K2LiSbO4 in I-4 by hybrid DFT (HSE06) → calculated band gap 4.66 eV